Calculated properties

a substrate-free HfO2 film 6 cation layers thick, cut parallel to the (001) plane of the monoclinic P21/c crystal (2×1 cell, bare, doped with 1 La for Hf and 1 interstitial H per 53 Å² cell, dopants in the outermost cation layer) was studied in PBEsol on r2SCAN+rVV10 geometries (remark: the same calculation in r2SCAN+rVV10 missed its lab check), where its segregation energy from the film's middle (negative if favorable) equals -3.265 eV per La.